{"formula": "single N adatom on the Rh(111) surface", "xc": "r2SCAN+rVV10", "remark": "not checked against measurements; the slab's magnetism may be an artefact", "adsorption energy relative to the free atom (negative = bound) [eV]": -5.338}